DFT results

crystal  symmetry  method  result
RbK₂InCl₄  P2/m, #10  HSE06  computed band-gap energy 4.27 eV
Pd<sub>2</sub>Pt<sub>3</sub>Al<sub>3</sub>  Immm  r2SCAN  density of states at the Fermi energy 0.33 per eV per atom